Simulation summary

KEuVSe4 in P21/m; r²SCAN+rVV10; site-resolved magnetic moment (Eu) 6.73 Bohr magnetons; site-resolved magnetic moment (V) 0.27 Bohr magnetons
rubidium ytterbium copper chloride (Rb<sub>2</sub>YbCuCl<sub>6</sub>) in Fm-3m; r²SCAN+rVV10; site-resolved magnetic moment (Yb) 0.61 Bohr magnetons; site-resolved magnetic moment (Cu) 0.28 Bohr magnetons
lithium protactinium iodide (LiPaI<sub>4</sub>) in C2/m; r²SCAN+rVV10; site-resolved magnetic moment (Pa) 1.57 Bohr magnetons
CuZn(SeO<sub>3</sub>)<sub>2</sub> in P2<sub>1</sub>/c; DFT (r2SCAN); site-resolved magnetic moment (Cu) 0.68 Bohr magnetons
Cr<sub>2</sub>SiO<sub>6</sub> in Pnnm; r²SCAN+U; site-resolved magnetic moment (Cr) 1.91 Bohr magnetons
SrSc<sub>2</sub>Mg<sub>9</sub> intermetallic in R-3m; DFT (r2SCAN); site-resolved magnetic moment (Sc) 0.24 Bohr magnetons
FePd<sub>4</sub>Au<sub>5</sub> intermetallic in C2/m; DFT (r2SCAN); site-resolved magnetic moment (Fe) 3.49 Bohr magnetons
potassium chromium bromide (K<sub>3</sub>CrBr<sub>6</sub>) in P2<sub>1</sub>/c; r²SCAN+U+rVV10; site-resolved magnetic moment (Cr) 2.91 Bohr magnetons